[r²SCAN+DMFT at 600 K with a fixed double counting] Mn23Lu6 (Fm-3m, no. 225): visible light transmittance of a 10 nm metal film (DMFT) = 23 %, band gap in the paramagnetic state (DMFT optics) = 0.0 eV, ∫σ_DMFT(ω)dω/∫σ_band(ω)dω for ħω below 0.5 eV = 100 %, absorption coefficient at a wavelength of 5000 nm from dynamical mean-field theory = 24.0 per μm, DMFT reflectance at 5000 nm = 81 %, flat-surface solar absorptivity calculated by DMFT = 36.9 %